compound  symmetry  case  method  remark  result
TaSi6C7  R3m, rhombohedral  -  rSCAN  doubtful: the average over energy may be far from the value at the Fermi level itself, and can even change the other way  average DOS within approximately ±0.4 eV of the Fermi level 0.135 states/eV per atom
Ti2Hf4CN5  P3m1, trigonal  neutral antisite N on the C sublattice, periodic cell with 48 atoms  GGA-PBEsol  -  average DOS within approximately ±0.4 eV of the Fermi level 0.311 states/eV per atom
NbTi4Zr2N7  R-3m, rhombohedral  substitutional O on the N site (site 2 of 4), 14.3% O doping  r2SCAN+D3(BJ)-ATM  -  average DOS within approximately ±0.4 eV of the Fermi level 0.422 states/eV per atom
Al6Ag3TaTi2  I4mm, tetragonal  neutral antisite Ti on the Ta sublattice, periodic cell with 48 atoms  HSE  -  average DOS within approximately ±0.4 eV of the Fermi level 0.449 states/eV per atom
CoMg4  I4/m, tetragonal  -  r2SCAN+rVV10  -  average DOS within approximately ±0.4 eV of the Fermi level 0.424 states/eV per atom
Y2RuNi3P4  P-4m2  neutral P vacancy (site 1 of 3), 30-atom cell  r2SCAN+rVV10  -  average DOS within approximately ±0.4 eV of the Fermi level 0.483 states/eV per atom
Ga2MoTi3  P4/mmm, tetragonal  -  r2SCAN+SOC  -  average DOS within approximately ±0.4 eV of the Fermi level 0.633 states/eV per atom
CaMg2Au2  I4/mmm  In substituting for Mg, 1 in 10  HSE  -  average DOS within approximately ±0.4 eV of the Fermi level 0.376 states/eV per atom
Rh6LaGe4  P-6m2, hexagonal  -  HSE  -  average DOS within approximately ±0.4 eV of the Fermi level 0.294 states/eV per atom
HfTi4Te10  P-3m1  S substituting for Te (site 5 of 5), 1 in 30  HISS  -  average DOS within approximately ±0.4 eV of the Fermi level 0.252 states/eV per atom
Pt5Rh3  I4/mmm, tetragonal  substitutional Zn on the Pt site (next to 8 Pt and 4 Rh), 20% Zn doping  optB86b-vdW  -  average DOS within approximately ±0.4 eV of the Fermi level 1.093 states/eV per atom
hcp Cu  -  In on a lattice site, doped at 1 in 36, biaxially strained by +1.5% in the (0001) plane  LDA  doubtful  average DOS within approximately ±0.4 eV of the Fermi level 0.317 states/eV per atom
Pa3As4  I-43d  neutral As vacancy, 28-atom cell  GGA-PBEsol  -  average DOS within approximately ±0.4 eV of the Fermi level 1.789 states/eV per atom
Ta8Sc  I4/mmm, tetragonal  -  r2SCAN+D3(BJ)+SOC  -  average DOS within approximately ±0.4 eV of the Fermi level 1.331 states/eV per atom
Ag4ScY  Cmmm, orthorhombic  neutral Ag vacancy (next to 5 Ag, 2 Sc and 3 Y), periodic cell with 36 atoms  HISS  -  average DOS within approximately ±0.4 eV of the Fermi level 0.345 states/eV per atom
In4La2CaSr  R-3m, rhombohedral  substitutional Ag on the In site (14-fold site), sublattice concentration 1/16  r²SCAN  -  average DOS within approximately ±0.4 eV of the Fermi level 0.618 states/eV per atom
Zr4InN2  Cmcm  -  r2SCAN+SOC  -  average DOS within approximately ±0.4 eV of the Fermi level 0.366 states/eV per atom
AlMo2TiC2  P6_3/mmc, hexagonal  -  HSE12s  -  average DOS within approximately ±0.4 eV of the Fermi level 0.362 states/eV per atom
AlPt3Fe2  Cmmm, orthorhombic  -  vdW-DF-C09  -  average DOS within approximately ±0.4 eV of the Fermi level 0.706 states/eV per atom; spin polarisation near the Fermi level -54.73 %; largest local spin magnetic moment μ_spin 2.916 Bohr magnetons
IrAg2F6  P-31m, trigonal  -  LDA  doubtful: it relaxed to a cell whose proportions differ from the given one's by over 8%  average DOS within approximately ±0.4 eV of the Fermi level 0.656 states/eV per atom; spin polarisation near the Fermi level -34.75 %; largest local spin magnetic moment μ_spin 0.422 Bohr magnetons
Sc2Y2O  P4/mmm, tetragonal  -  GGA-PBEsol  -  average DOS within approximately ±0.4 eV of the Fermi level 1.100 states/eV per atom
InAgSe2  R-3m, rhombohedral  substitutional Sc on the Ag site, sublattice concentration 1/7  HSE  -  average DOS within approximately ±0.4 eV of the Fermi level 0.141 states/eV per atom
Ni4Si  I4/m, tetragonal  substitutional Zn on the Ni site, 25% Zn doping  r²SCAN  -  average DOS within approximately ±0.4 eV of the Fermi level 0.476 states/eV per atom
FeSi2  P4/mmm, tetragonal  substitutional Re on the Fe site, sublattice concentration 1/8  HSE  -  average DOS within approximately ±0.4 eV of the Fermi level 0.098 states/eV per atom
Zn3RuZr2  R-3m, rhombohedral  -  LDA  -  average DOS within approximately ±0.4 eV of the Fermi level 0.896 states/eV per atom
InCo8Zr3  P3m1, trigonal  substitutional Hf on the Zr site (next to 12 Co and 4 Zr), 11.1% Hf doping  GGA-PBEsol  -  average DOS within approximately ±0.4 eV of the Fermi level 1.261 states/eV per atom; spin polarisation near the Fermi level -23.97 %; total spin moment m_s of the cell 13.55 Bohr magnetons; largest local spin magnetic moment μ_spin 0.765 Bohr magnetons
Cu3IrMg2  R-3m, rhombohedral  neutral Cu vacancy, periodic cell with 24 atoms  BLYP  -  average DOS within approximately ±0.4 eV of the Fermi level 0.417 states/eV per atom
CuAg2Co  P3m1, trigonal  substitutional Cd on the Cu site (next to 3 Ag, 3 Co and 6 Cu), 16.7% Cd doping  SOGGA  -  average DOS within approximately ±0.4 eV of the Fermi level 0.630 states/eV per atom; spin polarisation near the Fermi level -52.13 %; total spin moment m_s of the cell 10.17 Bohr magnetons; largest local spin magnetic moment μ_spin 1.779 Bohr magnetons
AlCu2Ni6Ca3  C2/m, monoclinic  neutral Cu vacancy, periodic cell with 36 atoms  LDA  -  average DOS within approximately ±0.4 eV of the Fermi level 0.671 states/eV per atom
beta′-Mg9Si5  -  -  TM  -  average DOS within approximately ±0.4 eV of the Fermi level 0.117 states/eV per atom
WNb2Zr2C5  Cm, monoclinic  -  LDA  -  average DOS within approximately ±0.4 eV of the Fermi level 0.313 states/eV per atom
WNi2  Immm  -  HSE  -  average DOS within approximately ±0.4 eV of the Fermi level 0.409 states/eV per atom